Computed values

Formula; Case; Theory; Remark; Adsorption energy before reaction (negative if bound) [eV]; Reaction energy (from the separated reactants to the separated products) [eV]; Reaction energy (from the separated reactants to the adsorbed products, before desorption) [eV]; Desorption energy of the gaseous product [eV]
α-quartz SiO2(0001) with a geminal silanol density of 9.7 nm⁻²; etch step (*O)2SiF(OH) + HCl(g) → (*O)2SiClF + H2O(g) (HCl replacing OH), 1.44 nm² cell; HSE06-D3(BJ)//r2SCAN+rVV10 with a ωB97M-V cluster correction; not checked against measurements; -0.25; 0.63; 0.16; 0.47